Computed values

- Ag1 In1 Y4 (space group P4/mmm), (110) slab, slab thickness = 10.0 Å: DFT (LDA) workfunction 2.77 eV
- Cd3 S3 Te2 Zn2 (space group Cm): r2SCAN+D3(BJ)-ATM+SOC (remark: doubtful: it includes the strain energy of another functional's geometry) ΔH_f -0.72 eV/atom
- Cl1 F6 Rb1 (space group R3̄): DFT-r2SCAN lattice constant a 7.496 Å, lattice parameter c 7.400 Å, calculated density 3.249 g cm⁻³, mean nearest-neighbour (NN) spacing 1.942 Å, average distance from Rb to its 12 nearest neighbors 2.988 Å
- cubic calcium hexafluorozirconate: r2SCAN+D3(BJ) ΔH_f -4.11 eV/atom
- Ge1 Si3 Sn4 (space group R3m): rMS-RPBEl D(E) averaged from about 0.4 eV below to about 0.4 eV above E_F 0.207 states/eV per atom
- Hg₂SO₄ (mercurous sulfate) (space group P2/c), neutral Hg vacancy (V_Hg), 28-atom simulation cell, with respect to the elemental phases: TPSS (remark: doubtful: it includes the strain energy of another functional's geometry) defect formation enthalpy ΔH_f 1.71 eV
- Pd1 Sc2 Zr1 (space group P4/mmm), (110) slab, slab thickness = 7.0 Å: DFT-PBEsol surface formation energy 1.42 J m⁻²
- Ta1 V2 W3 (space group P4/mmm), (110) slab, slab thickness = 8.8 Å: DFT-HSE06 (remark: doubtful: it includes the strain energy of another functional's geometry) surface formation energy 3.17 J m⁻²